CaScGe2 (No. 38) by MACE-MPA-0 (machine-learned potential) => lowest ω_opt(Γ) (< 0 if imaginary) 81.59 1/cm
InAl4As4Bi (No. 160) by PET-MAD-S 1.6+D3(BJ) (machine-learned potential) => lowest ω_opt(Γ) (< 0 if imaginary) 35.59 1/cm, lattice thermal conductivity at 300 K, averaged over x, y and z 19.00 W m-1 K-1, in-plane (⊥ c) lattice thermal conductivity at 300 K 23.80 W m-1 K-1, c-axis component of the lattice thermal conductivity tensor at 300 K 9.375 W m-1 K-1, orientation-averaged phonon thermal conductivity at 300 K for isotopically pure material 19.01 W m-1 K-1
Ta2Cu (No. 139), in the Ta2Pt lattice by HSE12s => lowest ω_opt(Γ) (< 0 if imaginary) 90.44 1/cm
MnNbAl (No. 194) by SevenNet-l3i5 (machine-learned potential) => lowest ω_opt(Γ) (< 0 if imaginary) 64.12 1/cm
Pt2Al3 (No. 139) by DFT-r2SCAN => lowest ω_opt(Γ) (< 0 if imaginary) 80.23 1/cm
CrGe2 (No. 139), in the CrSi2 lattice by DFT (LDA) => lowest ω_opt(Γ) (< 0 if imaginary) 245.7 1/cm
Ba3In2O6 (No. 139) by DFT-PBEsol => lowest ω_opt(Γ) (< 0 if imaginary) 55.80 1/cm
Sr4SnS5 (R-3m) by PET-MAD-S 1.6 (machine-learned potential) => lowest ω_opt(Γ) (< 0 if imaginary) 19.03 1/cm
Ga3Al2N2Sb3 (I-4m2) by PET-MAD-S 1.6 (machine-learned potential) => lowest ω_opt(Γ) (< 0 if imaginary) 22.74 1/cm
NbMoRuC (No. 187) by PET-OMAD-S (machine-learned potential) => lowest ω_opt(Γ) (< 0 if imaginary) 54.54 1/cm
In2Ga2AlAs5 (I-4m2), -1.6% biaxial strain in the (001) plane by DFT-HSE06 => lowest ω_opt(Γ) (< 0 if imaginary) 49.44 1/cm
LaScIn2O6 (R-3), +0.8% uniaxial strain along [11-20] by DFT-r2SCAN => lowest ω_opt(Γ) (< 0 if imaginary) 104.2 1/cm, average high-frequency dielectric constant 3.885, long-wavelength index of refraction (isotropic average) 1.971
NaYAs2O7 (C2), +2% uniaxial strain along [100], other dimensions held by DFT-PBEsol => lowest ω_opt(Γ) (< 0 if imaginary) -33.65 1/cm, average high-frequency dielectric constant 3.109, long-wavelength index of refraction (isotropic average) 1.763
CsCl-type KH (No. 221), -2.4% biaxial strain parallel to (001) by DFT-HSE06 => lowest ω_opt(Γ) (< 0 if imaginary) 440.6 1/cm
Sn2Ge3SeTe4 (No. 160) by r²SCAN+rVV10 => lowest ω_opt(Γ) (< 0 if imaginary) 34.05 1/cm
4Hb-TaS2 (P63/mmc), -1% biaxial strain in the (0001) plane by rVV10 => lowest ω_opt(Γ) (< 0 if imaginary) 18.70 1/cm